## AlCl3 adsorbate on dimerized Si0.5Ge0.5(100), 2×1 reconstruction, every dimer atom carrying exactly one Cl, coverage 0.82 per nm², intact
RPA+rSE@PBEsol//r2SCAN+rVV10 results
remark: not checked against measurements; one random arrangement of the alloy; counts from the monomer, though the vapour can be largely dimers
adsorption energy (negative if bound): -0.67 eV

## adsorbed GeCl4 on clean anatase-TiO2(101), coverage 0.86 per nm², intact
ωB97M-V//r2SCAN+rVV10 results
remark: not checked against measurements; at best metastable, as a reacted form is lower in r2SCAN+rVV10
adsorption energy (negative if bound): -0.76 eV

## CH3CHCH2 on CsCl-type RuSi(110) terminated by both Ru and Si
RPBE//rev-vdW-DF2 results
remark: the same calculation in rev-vdW-DF2 missed its lab check
adsorption energy (negative if bound): -0.05 eV
formation energy (against CH4(g) and H2(g)): 2.99 eV

## MoOCl4 adsorbed on H-precovered Mo(321) with 10.8 H atoms per nm², 1.11 nm² cell
optB88-vdW//rev-vdW-DF2 results
remark: the same calculation in rev-vdW-DF2 missed its lab check on clean surfaces; it may split as it lands
adsorption energy (negative if bound): -4.98 eV
change in adsorption energy from the clean surface (positive if weaker): 1.81 eV

## SiCl4 on the Si(100)-(2×1):Br surface, one Br on every dimer atom, coverage 0.85 per nm², intact
RPA@PBEsol//r2SCAN+rVV10 results
remark: not checked against measurements
adsorption energy (negative if bound): -0.25 eV

## H2S adsorbed on bare zinc-blende ZnS(110), coverage 0.82 per nm², intact
ωB97M-V//r2SCAN+rVV10 results
remark: the same calculation in r2SCAN+rVV10 missed its lab check
adsorption energy (negative if bound): -0.76 eV

## pyridine adsorbed on bare cubic TaN(100), distorted, coverage 0.65 per nm², intact
vdW-DF2 results
remark: the same calculation in r2SCAN+rVV10 missed its lab check; the thin slab distorts; the surface is metastable, as it has a lower form
adsorption energy (negative if bound): -1.35 eV

## OH on α-cristobalite SiO2(101) with 4.9 single silanols per nm², coverage 0.61 per nm², intact
ωB97M-V//r2SCAN+rVV10 results
remark: the same calculation in r2SCAN+rVV10 missed its lab check
adsorption energy (negative if bound): -0.48 eV

## C2H6 adsorption on fluorinated β-Ga2O3(010) (2.9 F_t and 8.7 F_br per nm²), coverage 0.73 per nm², intact
HSE06-D3//r2SCAN+rVV10 results
remark: not checked against measurements; the surface is metastable, as it has a lower form
adsorption energy (negative if bound): -0.34 eV

## MoOCl4 at the OH-terminated 4H-SiC(0001) surface, one OH per topmost Si, coverage 1.02 per nm², intact
r2SCAN+rVV10 results
remark: not checked against measurements; the gap nearly closes, so it's sensitive to the cell and method; an idealized termination
adsorption energy (negative if bound): -0.58 eV

## SF6 adsorbed on hydroxylated monoclinic ZrO2(-111), with 4.5 bridging OH per nm², coverage 0.75 per nm², intact
rev-vdW-DF2//r2SCAN+rVV10 results
remark: not checked against measurements
adsorption energy (negative if bound): -0.28 eV

## H2 adsorbed on HfN(100) exposing both Hf and N atoms
r2SCAN+rVV10//rev-vdW-DF2 results
remark: the same calculation in rev-vdW-DF2 missed its lab check; the program warned about an electronic state
adsorption energy (negative if bound): -0.22 eV

## SiMe3(NHSiMe3) adsorbed on bare NiSi(010), in the setting Pnma, whose b is the shortest axis, coverage 0.44 per nm², intact
vdW-DF2 results
remark: not checked against measurements; the thin slab distorts; the surface is metastable, as it has a lower form; at best metastable, as a reacted form is lower in r2SCAN+rVV10
adsorption energy (negative if bound): -0.55 eV

## NF3/rutile SnO2(110), hydroxylated (terminal OH: 4.7 nm⁻², bridging OH: 4.7 nm⁻²), coverage 0.78 per nm², intact
RPBE-D3//r2SCAN+rVV10 results
remark: not checked against measurements; depends on the slab's thickness
adsorption energy (negative if bound): -0.13 eV

## BiMe3 adsorbed on bare Cu(111), coverage 1.14 per nm², intact
vdW-DF2 results
remark: the same calculation in r2SCAN+rVV10 missed its lab check
adsorption energy (negative if bound): -0.56 eV

## CO adsorbed on chlorinated monoclinic HfO2(-111), with 2.3 terminal Cl and 6.9 bridging Cl per nm², coverage 0.76 per nm², intact
rev-vdW-DF2//r2SCAN+rVV10 results
remark: not checked against measurements
adsorption energy (negative if bound): -0.14 eV